Calculated properties

| formula | space group | case | theory | result |
|---|---|---|---|---|
| VAu4 | C2/m, no. 12 | (100) biaxial strain, ε = +1% | PBEsol+DMFT | largest paramagnetic-state d-shell local moment at long times 2.825 μ_B; largest instantaneous d-electron local moment 3.129 μ_B |
| KRuO3 | R-3 | +1.5% biaxial strain in the (0001) plane | PBEsol+DMFT | largest paramagnetic-state d-shell local moment at long times 0.286 μ_B; largest instantaneous d-electron local moment 1.668 μ_B; QP mass enhancement 1.286 |
| Ni5IrGe3 | Amm2, no. 38 | - | PBEsol+DMFT | largest paramagnetic-state d-shell local moment at long times 0.054 μ_B; largest instantaneous d-electron local moment 0.977 μ_B; QP mass enhancement 1.264 |
| CaPd4O8 | R-3m, no. 166 | - | PBEsol+DMFT | largest paramagnetic-state d-shell local moment at long times 1.591 μ_B; largest instantaneous d-electron local moment 1.696 μ_B |